Simulation summary

GaN, Pt on the Ga site, charge -1, spin 1, about C3v symmetry, nucleus: N with 3 Ga at 1.90 to 1.91 Å and 1 Pt at 2.18 Å, 2.18 Å from the atom with the most spin, mean of 3 alike by r²SCAN on HSE06 geometries (remark: in a test radical the isotropic part was over 25% off the all-electron value) => a_iso(¹⁴N) 18.9 MHz, dipolar hyperfine coupling T of ¹⁴N (A∥ = A_iso + 2T) 4.38 MHz
reaction Ru(CH2CHCHCH2)(PhEt)* → Ru(CH2CHCHCH2)* + PhEt* on Ru(0001), PhEt: ethylbenzene by harmonic transition-state theory on r²SCAN+rVV10//rev-vdW-DF2 (remark: the same calculation in rev-vdW-DF2 missed its lab check on barriers; a bond is so stretched that an adsorbate may be little more than its pieces) => 200 °C forward rate constant, log10(k/s⁻¹) 10.3, 300 °C forward rate constant, log10(k/s⁻¹) 10.7, 400 °C forward rate constant, log10(k/s⁻¹) 10.9
the aqueous cleavage of the Si-O bond of Si(CH3)(OH)2-OSi(OH)3 (a cluster model of a low-k organosilicate) by HF with H3PO4, 3 further explicit waters, etchant at 1 mol/L, its parts already together, associative path by LC-ωPBE-D3(BJ)/SMD//B3LYP-D4 (remark: this method missed its lab check) => Gibbs free energy barrier at 25 °C (largest rise from the reactants or any preceding minimum) 67.5 kJ mol⁻¹, log₁₀(k_TST/s⁻¹) per bond (25 °C, [preassociated etchant] = 1 M) 1.0
rearranged form of bare C54-TiSi2(001), after adsorbing 0.6 F per nm², 1.57 nm² surface cell by r²SCAN+rVV10 (remark: a rebuilt layer, which a real surface needn't reach) => average Bader charge, before surface modification, on surface Ti atoms that receive 1 added F 1.18 e, mean Bader charge of surface Ti bonded to 1 added F, after modification 1.32 e, initial average length of the back bonds to silicon and titanium left intact by the modification, for surface titanium that binds 1 of the introduced fluorine atoms 2.643 Å, average bond length d_avg of unbroken back bonds to Si and Ti (modified surface, surface Ti bonded to 1 added F) 2.697 Å
Ir(CH2CHCH2) on N-precovered Ir(111) (5.8 N/nm²), surface cell area 1.03 nm² by RPBE//rev-vdW-DF2 (remark: the same calculation in rev-vdW-DF2 missed its lab check on clean surfaces) => ΔEf (vs. Ir(s), CH4(g), H2(g)) 4.07 eV, ΔΔE_ads vs. clean surface (positive = weaker binding) 0.54 eV
α-cristobalite SiO2(101), 2.4 nm⁻² OSiMe3 + 2.4 nm⁻² OH, one impact of a neutral 25 eV Ar atom, incident along the normal, aimed at a point 0.1 Å from the highest Si atom, on a line that passes 0.87 Å from H 2.2 Å above the top and 1.28 Å from C 1.2 Å above the top, slab at 0 K, at the moment of the greatest force on the projectile by RPBE on r²SCAN geometries (remark: not checked against measurements; one trajectory, not a mean) => potential energy U, with U = 0 for the slab at rest and the projectile infinitely far away 13.83 eV
m-HfO2, N–Ta complex (N_O–Ta_Hf), most stable geometry for each charge state by DD-r²SCAN (remark: the supercell may bias an open shell's anisotropy; not checked against measurements) => lowest principal value of the force dipole tensor at defect charge q = -1, Fermi level at the top of the valence band (positive when it dilates the crystal) -2.2 eV, elastic dipole P_mid (intermediate eigenvalue, positive for outward expansion of the crystal), charge -1, EF = VBM -1.0 eV, largest principal elastic dipole component, q = -1, Fermi level referenced to and set at the VBM (positive sign for lattice dilation) 5.2 eV
rutile SnO2 (P42/mnm, No. 136), Ga–H complex (Ga_Sn–H_i), charge 0, Cs symmetry, local vibrational mode: the 4th highest of 4, mostly of atoms other than the defect's H, in a phonon gap by r²SCAN (remark: its lab check passed, but had no case like this) => harmonic frequency 429 cm⁻¹, harmonic vibrational frequency with ¹⁸O substituted for ¹⁶O at an O site 0.98 Å from the defect H atom 416 cm⁻¹